With HSE06@PBE, we obtain for WMoTe4 (space group P-6m2) (+1.5% biaxial strain in the (0001) plane) a calculated band gap Eg of 1.05 eV.
Calculations on CaLuVO4 (space group Aem2) with PBE+U yield a V/N of 12.4 Å^3/atom.